Simulation summary

When Cu2CoGeTe4 (I-42m) is calculated with PBEsol (remark: not the ground state), the magnetization M is 0.20 μB/atom. When Ti2Co2Pd2GaAl (P-4m2, no. 115) (on the lattice of Mn2Co2Pd2GaAl) is calculated with AM05, the magnetization M is 0.04 μB/atom. We ran PBEsol on Mn3Fe6Ni4Pd2 (P-1) (remark: doubtful) and found that its magnetization M is 0.63 μB/atom. We ran r2SCAN on Mn3PtPdNi7 (Fmmm, no. 69) and found that its magnetization M is 1.39 μB/atom. When K2NiF4-type Rb2NiF4 (spins parallel) is calculated with AM05, the magnetization M is 0.29 μB/atom. When Zr4Ir2Co (R-3m, no. 166) (at 8 GPa) is calculated with optPBE-vdW, the magnetization M is 0.13 μB/atom. When MnSbS2Br (C2/m, no. 12) (-3% biaxial strain in the (001) plane) is calculated with HSEsol, the magnetization M is 1.00 μB/atom. When CsCl-type PuS is calculated with r2SCAN, the magnetization M is 2.99 μB/atom.